{"compound": "rock-salt TaC", "system": "(001) biaxial strain, ε = -2.4%", "method": "r²SCAN", "calculated bandgap energy [eV]": 0.00}
{"compound": "HgZn4Se4Te", "space_group": "Imm2", "system": "+2.4% biaxial strain in the (001) plane", "method": "PBEsol+D3", "calculated bandgap energy [eV]": 0.68}
{"compound": "WVS2Se2", "space_group": "P-6m2", "system": "-1% uniaxial strain along [1-100]", "method": "LDA", "calculated bandgap energy [eV]": 0.00}
{"compound": "RbPbI₂Br", "space_group": "#123", "method": "rVV10", "calculated bandgap energy [eV]": 1.46}
{"compound": "ZrO₂", "space_group": "#137", "method": "PBEsol", "calculated bandgap energy [eV]": 4.01, "observed": "band gap = 5.8 eV (tetragonal)"}
{"compound": "InAlBi₂", "space_group": "#47", "system": "[001]–[100] shear strain: +5.4%", "method": "PBE", "calculated bandgap energy [eV]": 0.00}
{"compound": "CdHg₃Br₈", "space_group": "#111", "system": "(001) biaxial strain, ε = -2%", "method": "LDA", "calculated bandgap energy [eV]": 1.30}
{"compound": "Y3Sc2GaN6", "space_group": "P3m1", "system": "on the lattice of Y3Sc2InN6", "method": "PBEsol", "calculated bandgap energy [eV]": 0.32}
{"compound": "GeSi₂O₆", "space_group": "#21", "method": "HSE06@PBE", "calculated bandgap energy [eV]": 6.72}
{"compound": "Mg2Br3I", "space_group": "P3m1", "system": "-1.5% uniaxial strain along [11-20]", "method": "GW (G₀W₀@PBE)", "calculated bandgap energy [eV]": 4.65}
{"compound": "Ti₄Co₇Ge₆", "space_group": "#229", "system": "uniaxially strained by +2% along [111]", "method": "PBE", "calculated bandgap energy [eV]": 0.00}
{"compound": "HfSi₂C₂Sn", "space_group": "#44", "method": "PBE", "calculated bandgap energy [eV]": 0.00}